Calculated properties

c-trizirconium tetranitride, carriers: electrons
functional: a thermal average over PBEsol's bands (fitted to HSE06's, with spin-orbit coupling)
electrons' conductivity mass: 0.41 mₑ

cubic Th3P4-type trititanium tetranitride, carriers: electrons
functional: a thermal average over PBEsol's bands (fitted to HSE06's)
electrons' conductivity mass: 0.45 mₑ